Computed values

formula; system; method; remark; Bader charge on Nb at the site of attack [e]; Bader charge q(O) of the leaving atom [e]; net atomic charge of the molecule's S from Bader analysis [e]; Bader charge of the transferred hydrogen [e]
glassy Nb₂O₅; reaction Nb-O + H2S → Nb-SH + H-O of one molecule with one Nb-O bond, molecular precursor state at one 151° Nb–O–Nb bridge selected for a low transition state, bond to be broken 2.01 Å, 5 O on the attacked Nb, 2 Nb on the leaving O; r2SCAN+rVV10; "a learned potential made the glass; other bonds change too"; 2.82; -1.09; 0.07; 0.04